At the r2SCAN+rVV10 level, the reaction Ta(NMe2)5 → Ta(NMe2)4* + NMe2* (dissociative adsorption) on pristine α-quartz SiO₂(0001) reconstructed to close the surface with siloxane bridges (A_cell = 1.44 nm²) (remark: so low a frequency is only rough) shows a lower bound on the transition state's imaginary frequency of 102 cm-1.